Calculated properties

compound	space group	case	theory	remark	result
interstitial H near the interface of amorphous ZrO2 on amorphous Al2O3	-	2.2 Å into the amorphous Al2O3 from interface 1, bonded to 1 O at charge +1, bonded to 1 Al at charge -1	HISS	one site in one model; the same calculation in HSE06 missed its lab check	(+1/-1) charge transition level above the a-ZrO<sub>2</sub> VBM 4.61 eV
InP	-	interstitial hydrogen atom next to the indium vacancy, charge -2, atom: In with 4 P at 2.52 to 2.60 Å, 4.1 Å from the defect	HSE06 ΔSCF on r²SCAN geometries	such values missed their lab check, which had only other elements; one k-point can split like atoms by about 0.3 eV	In 3d XPS chemical shift relative to the defect-free host -0.66 eV
a-InGaZnO<sub>4</sub> at a low density of 4.75 g/cm³	-	Zn atom (bonded to 4 O at 1.93 to 2.00 Å), defect-free, quenched sample 1	HSE06 on r²SCAN geometries	such values missed their lab check; a learned potential made the glass	nuclear quadrupole coupling constant C_Q of ⁶⁷Zn 35.2 MHz
interstitial H in a non-crystalline In-Ga-Zn mixed oxide (In:Ga:Zn = 1:3:6 by moles of metal)	-	154-atom sample no. 5, Fermi level at the conduction band minimum, against ½H2	r²SCAN	a learned potential made the glass; the activation energy is too high, to judge by measurements	E<sub>form</sub>,min + E<sub>mig</sub> (long-range), charge +1 0.27 eV
Rh_4 on bare wz-ZnO(10-10)	-	lowest flat-lying form	r²SCAN+rVV10	the flat form isn't level	d<sub>min</sub>(Rh-Rh) in the cluster 2.33 Å; shortest bond length to surface O 2.10 Å; net atomic charge summed over the cluster, Bader method 0.30 e; net spin magnetisation of the cluster by Hirshfeld partitioning 3.9 μB; adhesion energy from a single-point free-cluster reference at the supported geometry (positive if bound) 5.55 eV
free-standing (-101) slab of monoclinic (P21/c) ZrO<sub>2</sub> with 8 cation layers	-	with 3 H2O taken up on each face per 35 Å² cell	r²SCAN+rVV10	not checked against measurements	effective coordination number (ECoN) of cation layer 1, counted from the surface (average of the two surfaces) 6.5; effective coordination number (ECoN) of cation layer 2, counted from the surface (average of the two surfaces) 6.5; effective coordination number (ECoN) of cation layer 3, counted from the surface (average of the two surfaces) 6.6; effective coordination number (ECoN) of cation layer 4, counted from the surface (average of the two surfaces) 6.7
amorphous Si3N4 with 4.3 NH2 and 4.3 NH per nm²	-	reaction N-H* + HfCl4 → N-HfCl3* + HCl at a full inhibitor layer of butyltrihydroxysilane (bound by Si(nBu)(OH)3 + NH2* → SiC4H11O3* + NH3; 3.4 per nm²), 1.16 nm² cell	r²SCAN+rVV10	an unconfirmed saddle; one patch of a glass that a learned potential made; the slab has a lower form	net Bader charge of the reacting H atom at the TS 0.40 e; net Bader charge of the reacting Hf atom at the TS 2.62 e; net Bader charge of the reacting Cl atom at the TS -0.51 e
Pd–Cs pair (neutral atoms, isolated)	-	lowest electronic state found, relative to the separate atoms	scalar-relativistic ωB97M-V	not checked against measurements	interatomic potential energy U(r) at r = 0.35 Å 9259.1 eV; interatomic potential energy U(r) at r = 0.4 Å 6432.8 eV; interatomic potential energy U(r) at r = 0.45 Å 4658.4 eV; interatomic potential energy U(r) at r = 0.5 Å 3453.2 eV; interatomic potential energy U(r) at r = 0.6 Å 1952.8 eV; interatomic potential energy U(r) at r = 0.7 Å 1135.0 eV
H adatom on free-standing monolayer 2H-WTe<sub>2</sub>	-	-	r²SCAN+rVV10 + SOC	the same atoms are lower as another defect; such values missed their lab check	E(+/0) - E<sub>VBM</sub> 0.43 eV; E<sub>CBM</sub> - E(+/0) 0.43 eV; (+1/0) transition level referenced to vacuum -4.16 eV; E(0/-) - E<sub>VBM</sub> 0.90 eV; E<sub>CBM</sub> - E(0/-) -0.04 eV; (0/-1) transition level referenced to vacuum -3.69 eV
methylated amorphous SiO<sub>2</sub> as a model for SiOCH, with 2.8 Si–CH<sub>3</sub> nm⁻² and 1.4 OH nm⁻²	-	reaction [C4H9O3P]H* + MoO2Cl2 → [C4H9O3P]MoO2Cl* + HCl at a full inhibitor layer of butylphosphonic acid (bound by BuPO3H2 + OH* → PC4H10O3* + H2O; 0.7 per nm²), 1.45 nm² cell, gas at 10 Pa	transition-state theory on rev-vdW-DF2//r²SCAN+rVV10	not checked against measurements; from a constrained structure, not a true saddle; one patch of a glass that a learned potential made; the constraint may raise the top; the slab may have a lower form; with estimated vibrations	E<sub>a</sub>(from adsorbed state, 400 °C) in the Arrhenius rate law 0.54 eV; log10[k(400 °C)/s⁻¹] for the adsorbed precursor state reacting 9.2; log10 of the reaction probability per surface collision at 400 °C -2.8
rutile SnO2	P42/mnm	Hf on Sn's site, neutral	r²SCAN	-	on-site spring constant k<sub>min</sub> of hafnium in the most compliant direction 16.9 eV/Å²; Hf self-force constant in the principal direction of intermediate stiffness 22.3 eV/Å²; on-site IFC of Hf (stiffest axis) 28.8 eV/Å²
GaP	-	interstitial hydrogen atom, charge 0, spin 1/2, about C3v symmetry, nucleus: H with 1 P at 1.50 Å, part of the defect, 4.13 Å from the atom with the most spin	PBEsol on HSE06 geometries	this charge is never the stable one	¹H isotropic hyperfine coupling constant 331 MHz; ¹H dipolar hyperfine coupling T (A∥ = a<sub>iso</sub> + 2T) 1.30 MHz; site spin magnetisation (Voronoi-cell integration) 0.176 electrons
amorphous In-Ga-Zn oxide (In:Ga:Zn = 1:1:4)	-	Zn atom (bonded to 4 O; 3.97 Å from the defect) at interstitial H (charge +1; as a hydroxyl; nearest metals Zn at 2.3 Å, Zn at 2.4 Å, Zn at 2.5 Å, Zn at 2.6 Å and In at 2.7 Å)	r²SCAN	such values missed their lab check; a learned potential made the glass	nuclear quadrupole coupling constant C_Q of ⁶⁷Zn 16.3 MHz; asymmetry parameter of the nuclear quadrupole interaction 0.50
gas-phase dissociative electron attachment e⁻ + SiMe3(OCH2CF3) → SiMe2(OCH2CF3) + CH3⁻	-	-	r²SCAN-D4//ωB97X-D3(BJ)	not checked against measurements	0 K thermochemical threshold energy 3.80 eV
atomic hydrogen on clean a-HfO<sub>2</sub>	-	coverage 0.84 per nm²	r²SCAN+rVV10	one small patch, and a learned potential made the glass	Q<sub>Bader</sub>(adsorbate), net 0.60 e; adsorption-induced vacuum level shift -0.31 eV; absolute Hirshfeld spin moment of the adsorbate 0.00 μB
Ga dangling bond (backed by three N) with added H near the interface of SiO2 on the polar faces of Al0.25Ga0.75N	-	0.5 Å into the Al0.25Ga0.75N from interface 1, the metal face, (0001), of Al0.25Ga0.75N against SiO2	HSE06	one site in one model; this method missed its lab check	isotropic 69Ga hyperfine parameter at the most spin-polarized atom in charge state +1 3359.5 MHz
Mn at the (11-21)[1-100] symmetric tilt grain boundary in hcp Ru	-	substituting for Ru, 1.19 solute atoms per nm²	LDA	-	magnetic moment of the Mn solute 1.94 μB
adsorbed Mo(HCl)(NH<sub>2</sub>) on β-phase Mo<sub>2</sub>N(001) with a mixed Mo–N termination	-	-	rev-vdW-DF2	some starts fell apart, so it may be short-lived	adsorbate net charge from Bader charge analysis -0.11 e; ΔΦ (after minus before adsorption) at one adsorbate per 1.08 nm² -0.81 eV; highest adsorbate normal-mode frequency (harmonic approximation) 3411 cm^-1
gaseous ReH3⁺	-	quartet, cation of: rhenium trihydride	r²SCAN-D4//ωB97X-D3(BJ)	-	E(sextet) − E(quartet) 0.30 eV
trigonal NV<sub>2</sub>	P-31m, trigonal	cobalt substitutional on vanadium	RPBE on r²SCAN geometries	-	magnetic moment on the Co atom 0.7 μB
the reaction cyclo[CH2CHCHCHCHCH]* → C6H6* + H* on Ir(211)	-	-	rev-vdW-DF2	not checked against measurements	reaction energy with each species adsorbed separately -0.47 eV
gas-phase dissociative attachment (e + WOCl<sub>4</sub>(OH<sub>2</sub>) → H<sub>2</sub>O + WOCl<sub>4</sub>⁻)	-	-	ωB97M-V//ωB97X-D3(BJ)	not checked against measurements	0 K thermochemical threshold energy -3.21 eV
adsorbed H<sub>2</sub>O on bare amorphous Al<sub>2</sub>O<sub>3</sub>	-	coverage 0.90 per nm², reacted: split into OH (on Al) and H (on O), 1 O-H bond opened	rev-vdW-DF2//r²SCAN+rVV10	not checked against measurements; one small patch, and a learned potential made the glass; other products may be lower	reactive chemisorption energy, gas-phase reference (negative = exothermic) -2.01 eV
gas-phase dissociation AlMe2(OCH2CF3)⁺ (rearranged) → AlMe(OCH2CF3)⁺ (rearranged) + CH3	-	-	ωB97M-V//ωB97X-D3(BJ)	not checked against measurements	0 K dissociation energy 0.72 eV
polar orthorhombic (Pca21) Hf0.5Zr0.5O2 with Ge on 6.25% of the cation sites	-	(111) film at +1% biaxial strain, one quasi-random Hf15Zr15Ge2O64 cell, lowest unconstrained path found for polarization reversal in 32 formula units	r²SCAN+rVV10	not checked against measurements; the saddle is unconfirmed	energy barrier for polarization reversal 14.8 meV per formula unit
Ti3SiC2	P63/mmc	r2SCAN structure	PBEsol + Boltzmann transport with a constant mean free path	the same calculation in r2SCAN missed its lab check	ordinary low-field Hall coefficient R<sub>H</sub> for B ∥ a at 295 K (negative for electrons) -3.37 ×10⁻¹⁰ m³/C; low-field ordinary R<sub>H</sub> (295 K, H ∥ c) 2.42 ×10⁻¹⁰ m³/C; ordinary Hall effect (OHE) coefficient averaged over orientations at 295 K (weak field, negative for electrons) -1.44 ×10⁻¹⁰ m³/C
AlH(N(CH3)3) adsorbed on Al-terminated RuAl(100)	-	-	optB88-vdW//rev-vdW-DF2	the same calculation in rev-vdW-DF2 missed its lab check	formation energy referenced to solid Al and gas-phase CH<sub>4</sub>, NH<sub>3</sub> and H<sub>2</sub> 2.05 eV
amorphous indium gallium zinc oxide with an atomic ratio of In:Ga:Zn = 3:1:2	-	Ga atom (bonded to 5 O; to 4 O without the defect; 3.05 Å from the defect) at an O vacancy holding one H (charge +1; as H on metal; the missing O was bonded to 2 In, 1 Ga and 1 Zn; nearest metals In at 2.0 Å, In at 2.2 Å, Ga at 2.3 Å, Zn at 2.9 Å and Ga at 3.3 Å)	HSE06 on r²SCAN geometries	such values missed their lab check; a learned potential made the glass	⁷¹Ga quadrupolar coupling constant C_Q 23.7 MHz
H_i in a-In-Ga-O (In:Ga = 3:1)	-	180-atom sample no. 1, Fermi level at the conduction band minimum, against ½H2	HSE06	a learned potential made the glass; the activation energy is too high, to judge by measurements	E<sub>form</sub>,min + E<sub>mig</sub> (long-range), charge +1 -0.10 eV
gas-phase ion-pair formation e⁻ + SiEt3 → SiEt2⁻ + C2H5⁺ + e⁻	-	-	r²SCAN-D4//ωB97X-D3(BJ)	not checked against measurements	0 K thermochemical threshold energy 10.09 eV
rhombohedral Ni<sub>3</sub>Se<sub>2</sub>	R32, rhombohedral	r2SCAN structure	r²SCAN	-	average Fermi velocity 4.03 ×10⁵ m/s
Si-C cleavage by OH⁻(aq) in SiF<sub>3</sub>-CH(SiH<sub>3</sub>)<sub>2</sub> (cluster model for SiC or SiCO)	-	3 further explicit waters, etchant at 1 mol/L, associative path	PBE0-D3(BJ)/SMD//B3LYP-D4	this method missed its lab check	free energy of activation ΔG<sub>act</sub> (25 °C, max. rise from reactants or any prior minimum) 121.3 kJ mol⁻¹; log10 of the pseudo-first-order Eyring rate constant per bond in s⁻¹ at 25 °C and 1 mol/L etchant -8.5